| compound | symmetry | case | functional | remark | highest zone-center phonon [cm-1] |
|---|---|---|---|---|---|
| TiN | - | +2% biaxial strain in the (111) plane, other dimensions held | r2SCAN | without LO-TO splitting | 485 |
| CsIF₆ | R3̄m | - | r2SCAN | without LO-TO splitting | 568 |
| K₂ZrRuO₆ | Amm2 | - | PBEsol | without LO-TO splitting | 804 |
| Cu₇Ag | Fm3̄m | - | GFN1-xTB (tight binding) | without LO-TO splitting | 184 |
| ordered Ga₀.₅Al₀.₅P | R3̄m | +2% biaxial strain in the (0001) plane | PBEsol | without LO-TO splitting | 452 |
| YV2Sn2 | I4/mmm | on the lattice of YV2Ge2 | SevenNet-0 (machine-learned potential) | without LO-TO splitting | 366 |
| Ta₂CoAl₃ | R3̄m | +1% uniaxial strain along [11-20], other dimensions held | EAM (force field) | doubtful: it relaxed to a cell whose proportions differ from the given one's by over 8%; without LO-TO splitting | 446 |
| Zr₃PtSe₈ | P3̄m1 | at 6 GPa | r²SCAN+D3(BJ) | without LO-TO splitting | 286 |
| ordered Hf₀.₅Zr₁.₅Pd | P4mm | - | r2SCAN | without LO-TO splitting | 225 |
| Cs₂SrH₄ | I4/mmm | - | WC | without LO-TO splitting | 1104 |
| BeHgS₂ | Cm | +1.5% biaxial strain in the (001) plane, other dimensions held | PBEsol | without LO-TO splitting | 534 |
| ordered In₀.₂₅Ga₀.₇₅P₀.₂₅As₀.₇₅ | P3m1 | - | PET-OMAD-S (machine-learned potential) | without LO-TO splitting | 321 |
| Mg₂ZnI₆ | C2/m | - | r²SCAN+D3(BJ) | without LO-TO splitting | 253 |
| Ga₂AlBSb₄ | P4̄2m | - | PET-OMat-S (machine-learned potential) | without LO-TO splitting | 454 |
| In4BSb5 | Imm2 | +1% biaxial strain in the (001) plane | r2SCAN | without LO-TO splitting | 522 |
| Al3P2As | Imm2 | - | PBEsol | without LO-TO splitting | 431 |